According to r²SCAN, Ba2CrPaS6 (space group #14) has a mean energy of the filled protactinium 5f states measured from the valence band edge of -1.36 eV, a S 3p orbital occupancy per atom of 4.8 and a mean energy of the filled sulfur 3p states measured from the valence band edge of -1.97 eV. According to r²SCAN+rVV10, K2CeBiSe4 (space group #10) has a mean energy of the filled bismuth 6s states measured from the valence band edge of -11.11 eV, a Bi 6p orbital occupancy per atom of 2.2, a Se 4p orbital occupancy per atom of 4.8 and a mean energy of the filled selenium 4p states measured from the valence band edge of -2.72 eV. At the r²SCAN+rVV10 level, Rb3NbPoSe3 (space group #160) shows a mean energy of the filled selenium 4p states measured from the valence band edge of -1.42 eV. According to r²SCAN+rVV10, CsSnSbI6 (space group #149) has a mean energy of the filled antimony 5s states measured from the valence band edge of -8.27 eV, a Sb 5p orbital occupancy per atom of 2.4, an I 5p orbital occupancy per atom of 5.3 and a mean energy of the filled iodine 5p states measured from the valence band edge of -1.73 eV. According to r²SCAN+rVV10, RbNaThBr6 (space group #163) has a mean energy of the filled bromine 4p states measured from the valence band edge of -0.82 eV. According to r²SCAN+rVV10, WMo3Se4S4 (space group #156) has a mean energy of the filled sulfur 3p states measured from the valence band edge of -4.17 eV. At the r²SCAN level, Ag3AsSe3 (space group #161) shows a mean energy of the filled selenium 4p states measured from the valence band edge of -3.45 eV. At the r²SCAN level, TlYP2S6 (space group #4) shows a mean energy of the filled sulfur 3p states measured from the valence band edge of -2.49 eV. At the r²SCAN+rVV10 level, Ba5SnTe6 (space group #12) shows a mean energy of the filled tellurium 5s states measured from the valence band edge of -9.48 eV, a Te 5p orbital occupancy per atom of 5.3 and a mean energy of the filled tellurium 5p states measured from the valence band edge of -1.08 eV. According to r²SCAN+rVV10, PbTe (space group #194) has a mean energy of the filled tellurium 5p states measured from the valence band edge of -1.96 eV. At the r²SCAN+rVV10 level, GdInI (space group #164) shows a mean energy of the filled indium 5p states measured from the valence band edge of -2.61 eV, an I 5p orbital occupancy per atom of 5.2 and a mean energy of the filled iodine 5p states measured from the valence band edge of -4.12 eV. At the r²SCAN+rVV10 level, CsTiSeS2 (space group P-1) shows a mean energy of the filled sulfur 3p states measured from the valence band edge of -2.22 eV. According to r²SCAN+rVV10, Tl3HCl4 (space group #31) has a mean energy of the filled chlorine 3p states measured from the valence band edge of -2.08 eV. According to r²SCAN+rVV10, Ba2EuI6 (space group P-62m) has a mean energy of the filled iodine 5p states measured from the valence band edge of -3.68 eV. At the r²SCAN+rVV10 level, AgSbSe2 (space group C2/c) shows a mean energy of the filled selenium 4p states measured from the valence band edge of -3.04 eV. At the r²SCAN+U level, KCeIn2Br6 (space group R3) shows a mean energy of the filled indium 5s states measured from the valence band edge of -2.38 eV, an In 5p orbital occupancy per atom of 0.8, a Br 4p orbital occupancy per atom of 5.4 and a mean energy of the filled bromine 4p states measured from the valence band edge of -2.30 eV. According to r²SCAN+rVV10, Cs3CaGe2Cl9 (space group #164) has a mean energy of the filled chlorine 3p states measured from the valence band edge of -2.90 eV. At the r²SCAN+rVV10 level, BaCeP2 (space group #166) shows a mean energy of the filled phosphorus 3p states measured from the valence band edge of -1.05 eV. At the r²SCAN+rVV10 level, Cs2KAlP2 (space group #72) shows a mean energy of the filled phosphorus 3p states measured from the valence band edge of -1.39 eV. At the r²SCAN+U level, CsCePdCl6 (space group C2) shows a mean energy of the filled palladium 4d states measured from the valence band edge of -2.55 eV, a Cl 3p orbital occupancy per atom of 5.4 and a mean energy of the filled chlorine 3p states measured from the valence band edge of -3.04 eV. According to r²SCAN+U+rVV10, PbMn5Br12 (space group #12) has a mean energy of the filled bromine 4p states measured from the valence band edge of -2.18 eV. At the r²SCAN+rVV10 level, CsYCdI6 (space group #149) shows a mean energy of the filled iodine 5p states measured from the valence band edge of -1.10 eV. According to r²SCAN+rVV10, C12H22IPSi (space group #4) has a mean energy of the filled iodine 5p states measured from the valence band edge of -0.08 eV. At the r²SCAN+rVV10 level, Rb2Mg3SiAs4 (space group #21) shows a mean energy of the filled arsenic 4p states measured from the valence band edge of -1.86 eV.